First-principles data

V4TiTaHf2Ge4 in Amm2, orthorhombic by DFT-r2SCAN => ΔE_mix vs. Cmcm HfTiV2Ge2 and Cmcm HfTaV2Ge2 -10.50 meV atom⁻¹